First-principles data

Zr2Ag [I4/mmm], (001) biaxial strain, ε_∥ = +1.5%, ε_⊥ = 0
functional: DFT-PBEsol
average nearest-neighbor distance ⟨d_NN⟩: 3.015 Å
minimum first-shell distance around Ag: 3.015 Å
largest Ag–ligand distance in the first coordination shell: 3.266 Å

AuAg2Sn [P-6m2]
functional: r²SCAN+SOC
remark: doubtful: it includes the strain energy of another functional's geometry
formation energy: 0.1 eV atom⁻¹

Ca2ZnN2 [I4/mmm]
functional: DFT-PBEsol
elastic stiffness constant C44: 28.60 GPa
Poisson's ratio (Voigt–Reuss–Hill average): 0.269
polycrystalline longitudinal sound velocity: 6.423 km s⁻¹
S-wave velocity of the polycrystalline material: 3.611 km s⁻¹
Debye temperature derived from elastic moduli: 477.6 K

CaNi2Ge2 [I4/mmm], cell parameters taken from CaPd2Ge2
functional: DFT-PBEsol
average nearest-neighbor distance ⟨d_NN⟩: 2.578 Å
average distance from the Ni site to its 4 nearest neighbors: 2.394 Å